Computed values

formula; space group; system; method; remark; surface energy [J/m²]
(001) tetragonal MgMnGe surface; P4/nmm; 6.4 Å thin film; DFT (PBEsol); -; 0.9
TaSi2; Fddd; (001) surface, 13.0 Å film; DFT-LDA; doubtful: it includes the strain energy of another functional's geometry; 2.6
(010) monoclinic NiVTe4 surface; P21/m; 3.6 Å thin film; DFT (PBE); doubtful: it includes the strain energy of another functional's geometry; 0.2
(110) orthorhombic SnSeS surface; Imma; 13.3 Å thin film; DFT (PBE); doubtful: it includes the strain energy of another functional's geometry; 0.2